compound  symmetry  case  theory  result
ZrTa2GaC2 (zirconium tantalum gallium carbide)  P63mc, #186  -  SCAN  density of states within about 0.4 eV of the Fermi energy 0.292 states/eV per atom
C1 Mo1 N5 Ti5  P3m1, #156  -  DFT (r2SCAN)  density of states within about 0.4 eV of the Fermi energy 0.417 states/eV per atom
Y-Zn-Hg-In compound Y6Zn3HgIn2  I4mm, #107  -  DFT-PBEsol  density of states within about 0.4 eV of the Fermi energy 0.765 states/eV per atom; G_VRH 34.07 GPa; Young's modulus (Voigt–Reuss–Hill average) 87.52 GPa; maximum phonon frequency at Γ (simulation cell) 184.2 cm-1; Y3Zn2In–Y3Hg2In mixing energy (P4/mmm endmembers as reference) 4.177 meV/atom; νH 0.285
Co-Cu-Zn-Al compound CoCuZnAl  Cmm2, #35  -  DFT (r2SCAN)  density of states within about 0.4 eV of the Fermi energy 0.354 states/eV per atom; DOS spin polarization near EF -4.09 %; maximum phonon frequency at Γ (simulation cell) 344.4 cm-1; max. atomic spin moment ms 0.898 μB
Pd6In3HfGa2  Cmmm  -  DFT (LDA)  density of states within about 0.4 eV of the Fermi energy 0.355 states/eV per atom
C1 Sc3 Si1  Pm-3m, #221  -  mBEEF  density of states within about 0.4 eV of the Fermi energy 0.434 states/eV per atom
Cu3CdZn2S6  P3m1  -  DFT-PBEsol  density of states within about 0.4 eV of the Fermi energy 0.518 states/eV per atom; G_VRH 21.59 GPa; Young's modulus (Voigt–Reuss–Hill average) 59.48 GPa; C11 105.9 GPa; C12 67.23 GPa; C13 58.70 GPa
TaW2B6 (tantalum tungsten boride)  R-3m, #166  -  DFT-PBEsol  density of states within about 0.4 eV of the Fermi energy 0.330 states/eV per atom; maximum phonon frequency at Γ (simulation cell) 899.2 cm-1
V-Mo-Al-Zn compound V6Mo3Al2Zn  Immm, #71  -  DFT (LDA)  density of states within about 0.4 eV of the Fermi energy 1.044 states/eV per atom
Nb-Mo compound Nb2Mo3  Fmmm, #69  -  DFT (LDA)  density of states within about 0.4 eV of the Fermi energy 0.567 states/eV per atom
La4YBiO6 (lanthanum yttrium bismuth oxide)  C2/m, #12  -  DFT-PBEsol  density of states within about 0.4 eV of the Fermi energy 0.415 states/eV per atom; maximum phonon frequency at Γ (simulation cell) 448.2 cm-1
SnAs4Se7  P-3m1  on the lattice of SnSb4Se7  r2SCAN+rVV10  density of states within about 0.4 eV of the Fermi energy 0.265 states/eV per atom
Ru-Rh-In-Ga compound Ru2Rh4In5Ga  I4mm, #107  ε_[110] = +1%, uniaxial  hybrid DFT (HSE06)  density of states within about 0.4 eV of the Fermi energy 0.224 states/eV per atom; strain energy 0.852 meV/atom; uniaxial stress (tension positive) 1.771 GPa
Zr2HfNbSe8 (zirconium hafnium niobium selenide)  C2/m, #12  biaxially strained by -1% in the (100) plane  rVV10  density of states within about 0.4 eV of the Fermi energy 0.366 states/eV per atom; strain energy 1.369 meV/atom; average in-plane stress (σxx + σyy)/2 (tensile > 0) -0.896 GPa
WInO4  P21/c  -2.4% uniaxial strain along [100]  rev-vdW-DF2  density of states within about 0.4 eV of the Fermi energy 0.404 states/eV per atom
Al4 Ir4 Ni1 Pt2 Rh1  I4mm, #107  -  DFT (r2SCAN)  density of states within about 0.4 eV of the Fermi energy 0.802 states/eV per atom; Ir2PtNiAl2–Ir2PtRhAl2 mixing energy (P4mm endmembers as reference) 17.92 meV/atom